Calculations on a substitutional gold impurity at the vanadium site in D022 VAl<sub>3</sub> (11.1% Au-doped) with PBEsol yield a DOS within ~0.4 eV of E<sub>F</sub> of 0.370 states/eV per atom.
With r2SCAN, we obtain for neutral nitrogen at an interstitial site in La<sub>2</sub>Au<sub>4</sub>Ga<sub>3</sub>Si (P-4m2, no. 115) (30 atoms per supercell) a DOS within ~0.4 eV of E<sub>F</sub> of 0.426 states/eV per atom.
Calculations on a substitutional nickel impurity at the iron site (site 5 of 5) in Mn<sub>2</sub>Fe<sub>5</sub>Co (R3m, no. 160) (5% Ni-doped) with PBEsol (remark: doubtful: the cells may be in different spin or electronic states, so their differences needn't come from the stated change) yield a DOS within ~0.4 eV of E<sub>F</sub> of 1.362 states/eV per atom and a total spin moment m<sub>s</sub> of the cell of 7.816 Bohr magnetons.
Calculations on a substitutional platinum impurity at the rhodium site (site 2 of 3) in Sr<sub>2</sub>Rh<sub>4</sub>NiSb<sub>3</sub> (C222, no. 21) (substitution level 1/12) with r2SCAN yield a DOS within ~0.4 eV of E<sub>F</sub> of 0.719 states/eV per atom, a degree of spin polarisation around E<sub>F</sub> of -14.46 %, a total spin moment m<sub>s</sub> of the cell of 3.275 Bohr magnetons and a max. atomic spin moment m<sub>s</sub> of 0.836 Bohr magnetons.
With r2SCAN+D3(BJ)-ATM, we obtain for neutral carbon at an interstitial site in IrRh (R-3m, no. 166) (32 atoms per supercell) a DOS within ~0.4 eV of E<sub>F</sub> of 1.089 states/eV per atom.
With HSE06, we obtain for Al substituting for Ga in Sc6Ga2N (Fm-3m) (1 in 8) a DOS within ~0.4 eV of E<sub>F</sub> of 0.708 states/eV per atom.
With WC, we obtain for NbW<sub>8</sub> (I4/mmm, no. 139) a DOS within ~0.4 eV of E<sub>F</sub> of 0.427 states/eV per atom.
With HSE12s, we obtain for Ti3IrO (Cmcm) a DOS within ~0.4 eV of E<sub>F</sub> of 0.467 states/eV per atom.